Calculated properties

Calculations on Nb1 Pt2 S3 Se3 (space group No. 156) with HSE06+D3(BJ) yield a heat of formation of -0.6 eV per atom.
Calculations on SrPb5Te6 (space group C2/m) with hybrid DFT (HSE06) yield a heat of formation of -0.7 eV per atom.
With DFT (PBEsol), we obtain for As1 B4 In3 P6 (space group No. 160) a heat of formation of 0.1 eV per atom.
With DFT (r2SCAN), we obtain for ordered Si1.5Ge1.5N4 (space group No. 166) a heat of formation of -0.6 eV per atom.
With DFT (PBEsol), we obtain for O1 Sc6 Se3 Te2 (space group No. 12) a heat of formation of -1.6 eV per atom.
With hybrid DFT (HSE06), we obtain for Fe1 Ir6 Ru1 (space group No. 65) (remark: not the ground state; doubtful) a heat of formation of -0.1 eV per atom.
Calculations on Ge1 Si5 Ta2 V1 (space group No. 5) with DFT (PBEsol) yield a heat of formation of -0.5 eV per atom.
Calculations on As3 Sb1 Si2 Zn2 (space group No. 5) with DFT (LDA) yield a heat of formation of -0.1 eV per atom.
Calculations on Ga1 Pd1 Rh2 (space group No. 139) with DFT (PBEsol) yield a heat of formation of -0.3 eV per atom.
Calculations on Ba1 Ga2 Ge1 Zn1 (space group No. 119) with DFT (LDA) yield a heat of formation of -0.4 eV per atom.
Calculations on Ge1 Pb2 S8 Si1 (space group No. 12) with DFT (r2SCAN) yield a heat of formation of -0.1 eV per atom.
With DFT (PBEsol), we obtain for Hf2Ti2CN3 (space group P3m1) a heat of formation of -1.5 eV per atom.